First-principles data

1. C8Ca3Mg (Immm, #71): AM05 (remark: doubtful: it includes the strain energy of another functional's geometry) ΔH_mix relative to MgC2 (P42/mnm) and CaC2 (P42/mnm) 30.74 meV/atom